| Compound | Method | Remark | First-neighbor distance to Ag at the foot of the step [Å] | Bader atomic charge at the step foot [e] | Absolute value of the Hirshfeld magnetic moment at the step's foot [Bohr magnetons] |
|---|---|---|---|---|---|
| single Sn adatom at a triangular-microfacet step edge (B step) on the (111) face of Ag | r2SCAN+rVV10 | the adatom is metastable, as it's lower once it enters or rearranges the surface | 2.83 | 0.27 | 0.00 |